{"compound": "Pd2Cu7", "space_group": "P-31m", "method": "BEEF-vdW", "remark": "doubtful: it includes the strain energy of another functional's geometry", "ΔE_f [eV/atom]": -0.03}
{"compound": "MgZnS2", "space_group": "I-42d", "system": "(110) surface, 3.9 Å film", "method": "HISS", "calculated minimum direct band gap [eV]": 4.660}
{"compound": "Mo₂WTaN₄", "space_group": "C2", "system": "neutral N vacancy (next to 3 Mo, 2 Ta and 1 W), relative to the pure elements, supercell of 24 atoms", "method": "DFT-HSE06", "remark": "doubtful: it includes the strain energy of another functional's geometry", "E_form [eV]": 0.75}
{"compound": "(110)-oriented Heusler AlNi₂Ta surface", "system": "film 6.3 angstroms in thickness", "method": "r2SCAN+rVV10", "surface formation energy [J/m^2]": 2.50}
{"compound": "Al₂Ga₂NP₃", "space_group": "Pm", "system": "As replacing N (next to 2 Al and 2 Ga), site fraction 1/4", "method": "DD-r2SCANH", "calculated largest gap near E_F [eV]": 1.551, "calculated gap between the highest occupied and lowest unoccupied levels [eV]": 1.551}
{"compound": "SnHf₃Cd₄O₁₂", "space_group": "P1̄", "method": "DFT-PBEsol", "ΔE_f [eV/atom]": -2.34}
{"compound": "Cr2Pd5Pt", "space_group": "I4/mmm", "method": "DFT (LDA)", "remark": "not the ground state", "electronic DOS in a window of about ±0.4 eV centered on the Fermi energy [states/eV per atom]": 1.138, "spin polarisation near the Fermi level [%]": 58.60, "G_H [GPa]": 100.5, "VRH-averaged elastic modulus E [GPa]": 263.7, "largest atomic spin magnetic moment [Bohr magnetons]": 2.508, "magneto-crystalline anisotropy energy per atom (positive values indicate an easy axis) [meV atom⁻¹]": 0.250}
{"compound": "(112̄0)-oriented ordered Ga₀.₅Al₀.₅As₀.₅Sb₀.₅ surface", "space_group": "R3m", "system": "film 10.4 angstroms in thickness", "method": "DFT-HSE06", "calculated minimum direct band gap [eV]": 1.425}